r²SCAN+rVV10 predicts that rhombohedral Y2InS (R3m) has a CIE L* of 76, an a* of 0.00, a b* coordinate in CIELAB colour space of 2 and a C* of 2.